r2SCAN ΔSCF on r2SCAN+rVV10 geometries run on hydroxylated α-cristobalite SiO2(101) (single silanols, 4.9 OH/nm²), W atom (in F4W; bonded to 4 F, and to 2 O of the surface) of the adsorbed product of the step O-H* + O-WF5* → (O)2WF4* + HF (earlier: WF6 binds at O-H and loses F as HF), coverage = 0.61/nm2 (remark: not checked against measurements; the product may have lower forms; less sure for a transition metal in a compound) finished: initial-state part of BE(W 4f7/2) − BE(4f7/2 of W bonded to 6 F in WF6 gas) = -0.79 eV